Computed values

Calculations on rhombohedral SrBa2Zn2Ga2 (#166) with PET-OMat-S (machine-learned potential) yield a c11 of 24.54 GPa, a c12 of -2.75 GPa, a c13 of 0.06 GPa, a c33 of 0.53 GPa and a c44 of 0.10 GPa.
Calculations on monoclinic ordered InSb0.75P0.25 (#8) (+1% uniaxial strain along [001]) with r²SCAN yield a lowest q = 0 optical phonon frequency ν_opt (minus sign if imaginary) of 30.87 cm^-1.
Calculations on tetragonal Na2Mg2AsSb (#99) with N12 (remark: without LO-TO splitting) yield a highest optical phonon frequency at Γ of 296 cm^-1.
With r²SCAN, we obtain for TiIrGe (P63/mmc) an E_form of -0.72 eV atom⁻¹.
Calculations on monoclinic ordered In0.75Ga0.25Sb (#6) with WC yield a theoretical VBM–CBM gap of 0.00 eV.
Calculations on hexagonal YTeH (#187) with r2SCAN+rVV10 yield a mean atomic volume of 19.4 Å³/atom.
With r2SCAN+rVV10, we obtain for MnTe2 (P63/mmc) (remark: not the ground state) a lowest q = 0 optical phonon frequency ν_opt (minus sign if imaginary) of 22.13 cm^-1.
Calculations on Pd7Sn (Fm-3m) with SOGGA yield a lowest q = 0 optical phonon frequency ν_opt (minus sign if imaginary) of 84.60 cm^-1.
With GGA-PBEsol, we obtain for tetragonal LaCo2SiAs (#107) a mean atomic volume of 16.0 Å³/atom.
With r2SCAN+D3(BJ)-ATM, we obtain for Al2InGaN4 (Amm2) an E_form of -0.96 eV atom⁻¹.
With rVV10, we obtain for monoclinic In2BiSbS2 (#8) (-3% uniaxial strain along [010]) a mean atomic volume of 30.2 Å³/atom.
With r²SCAN, we obtain for Ag8Al (I4/mmm) (+3% biaxial strain in the (110) plane, other dimensions held) an electronic density of states near the Fermi level (within about 0.2 eV) of 0.274 states/eV per atom, a strain energy of 19.40 meV atom⁻¹ and an average in-plane stress (σ_xx + σ_yy)/2 (tensile > 0) of 5.610 GPa.
Calculations on InGa3PSb2As (Pmm2) (-1% uniaxial strain along [001]) with HSE yield a theoretical smallest valence-to-conduction band gap at the same k-point of 0.512 eV, a strain energy of 0.578 meV atom⁻¹ and a σ_uniaxial (tensile > 0) of -0.691 GPa.
Calculations on monoclinic YScAl2N4 (#12) with GGA-PBEsol (remark: without LO-TO splitting) yield a highest optical phonon frequency at Γ of 666 cm^-1.
With PET-OMAD-S (machine-learned potential), we obtain for Cs2RbTlCl4 (I4/mmm) a lowest q = 0 optical phonon frequency ν_opt (minus sign if imaginary) of -56.06 cm^-1.
Calculations on CdZnSeTe (I212121) (at 2 GPa) with HSE yield a theoretical smallest valence-to-conduction band gap at the same k-point of 1.669 eV.
Calculations on Ca4PBiBr2 (P2/m) with HSE yield an a-axis length of 7.604 angstrom, a b-axis lattice constant of 4.416 angstrom, a lattice parameter c of 7.734 angstrom, a ρ of 3.818 g/cm³, a mean nearest-neighbour distance of 2.996 angstrom and a conventional-cell β of 110.3 degrees.
Calculations on trigonal LiLaAg2P2 (#164) with GGA-PBEsol yield a c44 of 30.76 GPa, a Poisson's ratio (Hill) of 0.314, a longitudinal wave speed c_L in a polycrystal of 4.609 km/s, an isotropic aggregate V_S of 2.400 km/s and a Θ_D (elastic) of 304.9 K.
Calculations on tetragonal CaNiRuGe2 (#119) with SCAN yield a theoretical VBM–CBM gap of 0.00 eV.
Calculations on tetragonal CdHfN2 (#141) with HSE yield an E_form of -0.77 eV atom⁻¹.
Calculations on tetragonal Zn4RhNi (#139) with HSE yield an E_form of -0.31 eV atom⁻¹.
With GGA-PBEsol, we obtain for tetragonal Na2YGaS4 (#82) (remark: doubtful: it relaxed to a cell whose proportions differ from the given one's by over 8%) a lowest q = 0 optical phonon frequency ν_opt (minus sign if imaginary) of 86.66 cm^-1, a mean electronic dielectric constant ε_∞ of 4.419, a static refractive index n(0) averaged over directions of 2.102 and a Δn (n_e − n_o) of -0.032.
Calculations on rhombohedral MgHg3ZnTe5 (#160) (+2.4% uniaxial strain along [11-20], other dimensions held) with r²SCAN yield a strain energy of 3.763 meV atom⁻¹ and a σ_uniaxial (tensile > 0) of 1.458 GPa.
Calculations on Ag8CuNi (Cmmm) (-3% biaxial strain in the (001) plane) with GGA-PBEsol yield a lowest q = 0 optical phonon frequency ν_opt (minus sign if imaginary) of 72.42 cm^-1.
With GGA-PBEsol, we obtain for rhombohedral CdScAsS (#160) a hole effective mass (harmonic mean over directions) of 1.529 m_e, a G_Hill of 10.82 GPa, a VRH Young's modulus of 30.54 GPa, a c11 of 72.21 GPa and a c12 of 46.62 GPa.
Calculations on MgFe2O3 (C2/m) (at 1.5 GPa) with PBEsol+DMFT (remark: not the ground state) yield a maximum dynamically screened moment of a d shell in the paramagnetic state of 3.848 Bohr magnetons and a largest instantaneous d-shell magnetic moment of 3.867 Bohr magnetons.
With GGA-PBEsol, we obtain for monoclinic Tl2In3Cl2Br3 (#8) (remark: doubtful) a mean electronic dielectric constant ε_∞ of 6.074 and a static refractive index n(0) averaged over directions of 2.465.
With MACE-MPA-0 (machine-learned potential), we obtain for rhombohedral Pb7Se6Te (#160) a mean atomic volume of 40.2 Å³/atom.
Calculations on rhombohedral tin nitride (Sn3N4) (#166) with GGA-PBEsol yield an E_form of 0.37 eV atom⁻¹.
With HSE, we obtain for cubic YbNi4Cd (#216) (-3% biaxial strain in the (111) plane) a theoretical VBM–CBM gap of 0.00 eV.
Calculations on rhombohedral RbZn4P2Bi (#166) with HSE yield a theoretical VBM–CBM gap of 0.00 eV.
Calculations on monoclinic magnesium metavanadate (MgV2O6) (#12) (+0.8% biaxial strain in the (001) plane) with optB86b-vdW (remark: doubtful: this method may have relaxed the cell to another structure than the given one) yield a theoretical VBM–CBM gap of 2.55 eV.